Sr4CaTe5 (I4/mmm); r2SCAN (remark: doubtful); mean electron effective mass: 0.36 m_e
BaPdI4O12 (P1), fluorine substitutional on oxygen (F_O) (site 4 of 12), with 8.33% fluorine; TASK; net spin moment of the cell: 0.999 μB; largest spin moment on one atom: 0.435 μB
PdAuIn2 (Fm-3m), (110) surface, 9.4 Å film; TM; calculated band gap: 0.00 eV
ScFe2CP (Cmcm), Zr substituting for Sc, 1 in 6; HSE06; density of states within about 0.4 eV of the Fermi level: 0.292 states/eV per atom
Hf3Zr3Ga2O2 (Cm); HSEsol+SOC; density of states within about 0.4 eV of the Fermi level: 0.403 states/eV per atom
Zr3O2 (R-3c); r2SCAN; formation energy: -2.30 eV/atom
Sc3RuAg2, (110) film, about 9 Å thick (on the ordered crystal's own axes), with Cd for the outermost Ag; HSE06; density of states within about 0.2 eV of the Fermi level: 0.605 states/eV per atom
Cu4Zn2Si2S6TeSe (Pm); r2SCAN (remark: doubtful: it includes the strain energy of another functional's geometry); energy of mixing from Cu2ZnSiS3Te and Cu2ZnSiS3Se in the Cc structure: 0.047 meV/atom
MnFe3CoPd2Ni (C2/m); BEEF-vdW; net magnetic moment: 1.81 μB/atom
ZrPtIn (F-43m), neutral missing platinum atom (v_Pt), cell size N_atoms = 24; SCAN+rVV10; density of states within about 0.4 eV of the Fermi level: 1.008 states/eV per atom
Mg2Ga2Al3 (C2/m), (110) surface, 11.2 Å film; LDA (remark: doubtful); density of states within about 0.2 eV of the Fermi level: 0.344 states/eV per atom
TaNi (001) surface (P4/nmm), 17.3-Å-thick slab; optB86b-vdW (remark: doubtful: it includes the strain energy of another functional's geometry); surface energy: 3.57 J/m2
Ga3Al2As4Sb (C2); MACE-MPA-0+D3(BJ) (machine-learned potential); volume: 23.9 Å³/atom
Nb6MoSn (Pm-3), neutral Nb vacancy, 32-atom cell; r2SCAN; density of states within about 0.4 eV of the Fermi level: 0.810 states/eV per atom
Hf5RuZn4 (P4/mmm); PBEsol; bulk modulus: 140 GPa
Ta2Nb3C2N3 (P3m1), neutral missing nitrogen atom (v_N) (site 2 of 3), 40-atom supercell, elemental reference states; PET-OMat-S (machine-learned potential); formation energy: 3.80 eV
HgPb2Br4 (001) surface (C2/m), 21.7-Å-thick slab; r2SCAN+rVV10; ionization energy: 6.53 eV
bulk Janus 2H-MoSSe; rev-vdW-DF2; formation energy: -0.86 eV/atom
Ti2AgAl3 (11-20) surface (P3m1), 8.7-Å-thick slab; HSE12s; density of states within about 0.2 eV of the Fermi level: 0.460 states/eV per atom
K4AgCl5 (I4); LDA (remark: doubtful: it includes the strain energy of another functional's geometry); formation energy: -1.75 eV/atom
TaV2Pt (Ama2); r2SCAN; density of states within about 0.4 eV of the Fermi level: 1.118 states/eV per atom; energy of mixing from V3Pt and Ta3Pt in the Pm-3n structure: 29.37 meV/atom
HfWN (11-20) surface (P3m1), 6.2-Å-thick slab; r2SCAN; mean distance to the nearest neighbour: 2.083 Å; distance between the film's outermost nuclei: 4.715 Å; shortest distance between two atoms: 2.027 Å
NaMoF6 (Fm-3m), (001) surface, 8.4 Å film; PBEsol+DMFT; calculated band gap: 0.00 eV
zinc-blende tin carbide; r2SCAN; energy of mixing from Sn and C in the Fd-3m structure: 696.8 meV/atom